| Formula | Symmetry | Case | Theory | Result |
|---|---|---|---|---|
| FePd | R-3m | nickel on the palladium site (NiPd), 6.25% Ni-doped | DFT (PBE) | density of states within about 0.4 eV of the Fermi level 0.932 states/eV per atom; spin polarisation near the Fermi level -64.03 %; net spin moment of the cell 51.15 μB; largest spin moment on one atom 2.885 μB |
| MoTa3W4 | Pmm2 | niobium on the tantalum site (NbTa) (12-fold site), 16.7% Nb-doped | DFT-LDA | density of states within about 0.4 eV of the Fermi level 0.775 states/eV per atom |